Within r2SCAN, C at a vacancy of Pt near Pt on Si's site in platinum monosilicide (PtSi) (space group Pnma) (remark: not checked against measurements; the crystal distorts easily, so it may depend on the cell; may depend on the cell's size) is found to have a formation energy referenced to C substituting for Si of -1.32 eV.